formula  symmetry  functional  result
rhombohedral Ba₃ZnO₄  R3̄c, no. 167  HSE06  computed band gap 3.48 eV
orthorhombic NiSbAs  Pmn2₁, no. 31  r²SCAN+rVV10  volume 18.4 Å³ per atom